Calculated properties

hybrid DFT (HSE06) run on TaAsO5 (space group P4/nmm), -2.4% uniaxial strain along [110] finished: calculated direct band gap = 6.189 eV, energy difference ΔE with respect to the unstrained lattice = 3.772 meV/atom, σ (uniaxial, tension positive) = -3.883 GPa
hybrid DFT (HSE06) run on Pb3Sn2SeTe4 (space group I4mm) finished: calculated direct band gap = 0.559 eV, directional harmonic mean hole mass ⟨1/mh*⟩⁻¹ = 0.168 m_0